Simulation summary

crystal	symmetry	theory	net moment [μB per atom]
CaRuSiSe5	No. 1	r2SCAN	0.00
TaRu7	P-6m2	r2SCAN	0.00